Task: estimate the GW (G0W0 from HSE06) result for SbN$_{9}$ (R-3) (P = 2 GPa).
Answer: onset of the high-absorption region (α ≥ 10/μm) 5.604 eV, reflectance (589 nm) 12.51 %, n(589 nm) 2.094, extinction coefficient k at 589 nm 0.000, n(193 nm) 3.588 and extinction coefficient k at 193 nm 1.407

Q: What does DFT (r2SCAN) give for CaPb$_{2}$O$_{5}$ (P-1)?
A: The onset of the high-absorption region (α ≥ 10/μm) is 2.097 eV, the reflectance (589 nm) is 19.94 %, the n(589 nm) is 2.509, the extinction coefficient k at 589 nm is 0.473, the n(193 nm) is 1.802 and the extinction coefficient k at 193 nm is 0.678.

Task: estimate the GW (G0W0 from HSE06) result for CdZrSi$_{2}$O$_{7}$ (C2).
Answer: onset of the high-absorption region (α ≥ 10/μm) 7.403 eV, reflectance (589 nm) 6.972 %, n(589 nm) 1.718, extinction coefficient k at 589 nm 0.000, n(193 nm) 1.978 and extinction coefficient k at 193 nm 0.000

Task: estimate the hybrid DFT (HSE06) result for stillwellite-type barium borophosphate.
Answer: onset of the high-absorption region (α ≥ 10/μm) 8.831 eV, reflectance (589 nm) 5.894 %, n(589 nm) 1.641, extinction coefficient k at 589 nm 0.000, n(193 nm) 1.773 and extinction coefficient k at 193 nm 0.000

Task: estimate the r²SCAN+D3(BJ) result for Sr$_{2}$SeI$_{2}$ (P-3m1) (keeping the Sr$_{2}$TeI$_{2}$ lattice).
Answer: onset of the high-absorption region (α ≥ 10/μm) 4.104 eV, reflectance (589 nm) 11.87 %, n(589 nm) 2.051, extinction coefficient k at 589 nm 0.000, n(193 nm) 2.269 and extinction coefficient k at 193 nm 1.416

Task: estimate the rev-vdW-DF2 result for sodium hydrogen selenide (P4/nmm).
Answer: onset of the high-absorption region (α ≥ 10/μm) 4.295 eV, reflectance (589 nm) 13.03 %, n(589 nm) 2.129, extinction coefficient k at 589 nm 0.001, n(193 nm) 1.890 and extinction coefficient k at 193 nm 1.710

Task: estimate the DFT (r2SCAN) result for strontium stannate (Imma).
Answer: onset of the high-absorption region (α ≥ 10/μm) 4.019 eV, reflectance (589 nm) 11.45 %, n(589 nm) 2.023, extinction coefficient k at 589 nm 0.000, n(193 nm) 2.280 and extinction coefficient k at 193 nm 0.338

Task: estimate the r²SCAN+rVV10 result for SnGeO$_{2}$ (Pc) (biaxially strained by +1% in the (010) plane, cell otherwise fixed).
Answer: onset of the high-absorption region (α ≥ 10/μm) 3.227 eV, reflectance (589 nm) 20.86 %, n(589 nm) 2.681, extinction coefficient k at 589 nm 0.006, n(193 nm) 1.644 and extinction coefficient k at 193 nm 1.260